Calculated properties

| Crystal | Space group | Case | Functional | Energy relative to the unstrained cell [meV/atom] | Uniaxial stress, positive in tension [GPa] |
|---|---|---|---|---|---|
| BiTeF | P3m1 | +1.6% uniaxial strain along [11-20] | r2SCAN+D3(BJ) | 1.299 | 1.047 |